Simulation summary

At the r2SCAN level, fcc La in Fm-3m, #225 shows a CIE L* of 88, a CIELAB red-green coordinate a* of -1, a CIE b* of -1 and a C* of 2.
According to r2SCAN, Ca₃Mg₄Ge₄ in Immm, #71 has a CIE L* of 78, a CIELAB red-green coordinate a* of 0.00, a CIE b* of -7 and a C* of 7.
At the r2SCAN level, Co3CuAl4 in P4/mmm shows a CIE L* of 74, a CIELAB red-green coordinate a* of 2, a CIE b* of 7 and a C* of 7.
At the r2SCAN level, Mg₅CuGa₄ in P4/mmm, #123 shows a CIE L* of 93, a CIELAB red-green coordinate a* of 1, a CIE b* of 7 and a C* of 7.
According to r2SCAN, SrCu₂Zn in R-3m, #166 has a CIE L* of 85, a CIELAB red-green coordinate a* of 3, a CIE b* of 9 and a C* of 9.
At the r2SCAN level, Sc₆GaAs₂ in P-62m, #189 shows a CIE L* of 74, a CIELAB red-green coordinate a* of 2, a CIE b* of 12 and a C* of 12.
According to r2SCAN, Zr₇Ir₃ in P6₃mc, #186 has a CIE L* of 80, a CIELAB red-green coordinate a* of 0.00, a CIE b* of 5 and a C* of 5.
According to r2SCAN, Co3Ni2 in R-3m has a CIE L* of 84, a CIELAB red-green coordinate a* of 3, a CIE b* of 1 and a C* of 4.
At the r2SCAN level, DyCu4Al8 in I4/mmm shows a CIE L* of 84, a CIELAB red-green coordinate a* of 0.00, a CIE b* of -1 and a C* of 1.
At the r2SCAN level, Sr₃Ni₆As₄P₂ in Immm, #71 shows a CIE L* of 73, a CIELAB red-green coordinate a* of 0.00, a CIE b* of 12 and a C* of 12.
At the r2SCAN level, Ca₂HfNbAs₄ in P2/m, #10 shows a CIE L* of 66, a CIELAB red-green coordinate a* of 2, a CIE b* of 2 and a C* of 3.
At the r2SCAN level, Nb11W5 in Pm-3m shows a CIE L* of 79, a CIELAB red-green coordinate a* of 0.00, a CIE b* of 1 and a C* of 1.